First-principles data

DFT-LDA predicts that Hf substituting for Ta in AlB2-type tantalum diboride (1 out of 8) (remark: doubtful: it includes the strain energy of another functional's geometry) has a substitution energy of -1.16 eV. hybrid DFT (HSE06) predicts that the Ir-Rh-Co compound Ir5Rh4Co (space group No. 123) (remark: doubtful: it includes the strain energy of another functional's geometry) has an energy of formation of -0.02 eV/atom. DFT (PBEsol) predicts that strontium lanthanum gallate (100) (space group No. 107) (thickness t = 7.7 Å) has a surface energy of 1.06 J/m2. hybrid DFT (HSE06) predicts that the (001) surface of HfPdAu2 (space group Pmmn) (10.0 Å film) has a work function of 4.48 eV. hybrid DFT (HSE06) predicts that the (11-20) surface of Zn3S2Te (space group P3m1) (7.9 Å film) has an ionization energy of 6.04 eV. DFT (r2SCAN) gives the (100) face of Hf-Ga-Al compound HfGaAl (space group No. 129) (thickness t = 7.7 Å) a mean distance to the nearest neighbour of 2.678 Å, a distance between the film's outermost nuclei of 6.216 Å and a shortest distance between two atoms of 2.642 Å. DFT (PBEsol) predicts that the (110) surface of HfPdAgAl (space group F-43m) (13.6 Å film) has a density of states within about 0.2 eV of the Fermi level of 0.574 states/eV per atom. DFT (PBEsol) gives F substituting for O in TiVO3 (space group R-3) (1 in 24) a net spin moment of the cell of 0.976 μB and a largest spin moment on one atom of 1.541 μB. DFT (r2SCAN) gives a neutral Cs self-interstitial in cesium manganese bismuth chloride CsMnBiCl6 (space group No. 149) (27-atom supercell, elemental reference states) (remark: doubtful: it includes the strain energy of another functional's geometry) a defect formation energy of -0.92 eV. DFT (r2SCAN) gives Sr4SSe3 (010) (space group No. 13) (thickness t = 8.7 Å) an ionization energy of 4.39 eV. DFT (PBEsol) gives a neutral Se self-interstitial in palladium nickel selenide PdNi5Se8 (space group No. 119) (28-atom supercell, elemental reference states) a defect formation energy of 1.74 eV. hybrid DFT (HSE06) predicts that Hf substituting for Mo in tantalum molybdenum nitride TaMoN (space group No. 129) (1 out of 8) has a substitution energy of 0.72 eV.